{"compound": "Pd8PtAu3", "space_group": "#2", "method": "r2SCAN meta-GGA", "magnetic polarization J [T]": 0.14, "spin polarisation at the Fermi level [%]": -41}
{"compound": "CsAmSe2", "space_group": "#166", "method": "r2SCAN+rVV10", "ρλ along the worst axis [×10⁻¹⁶ Ω m²]": 322, "degree of transport spin polarisation [%]": 100}
{"compound": "Sc3Hf2In3", "space_group": "Immm", "method": "r2SCAN meta-GGA", "density [g/cm³]": 7.75}
{"compound": "MnSb2Te4", "space_group": "#12", "method": "r2SCAN+rVV10", "3d-projected electron count per Mn site in the occupied bands": 5.4, "occupied Mn 3d band centre relative to the VBM [eV]": -3.41, "5s-projected electron count per Sb site in the occupied bands": 1.9, "occupied Sb 5s band centre relative to the VBM [eV]": -9.06, "5p-projected electron count per Sb site in the occupied bands": 2.7, "5s-projected electron count per Te site in the occupied bands": 1.9}